| Compound | Symmetry | System | Functional | Specific surface energy [J/m^2] |
|---|---|---|---|---|
| W2MoSi6 | C2/m | (100) surface, 11.7 Å film | DFT (PBEsol) | 2.76 |